Simulation summary

Compound & Symmetry & System & Theory & Substitution energy E$_{sub}$ [eV] \\
\hline
Nb$_{2}$WCo$_{9}$ & P4/mmm, no. 123 & molybdenum at the niobium position (MoNb), substitution level 1/8 & r2SCAN & 0.76 \\